tetragonal ScCuSi$_{2}$As$_{4}$ [I-4, No. 82] | r2SCAN | cell volume per atom: 22 Å³/atom
tetragonal Sr$_{2}$HfTa$_{3}$O$_{7}$ [I4mm, No. 107] | r2SCAN | cell volume per atom: 14 Å³/atom
cubic Sr$_{3}$LaCo$_{2}$H$_{12}$ [Pn-3m, No. 224] | r2SCAN | cell volume per atom: 11 Å³/atom
monoclinic Li$_{4}$Si$_{2}$H [C2/m, No. 12] | r2SCAN | cell volume per atom: 13 Å³/atom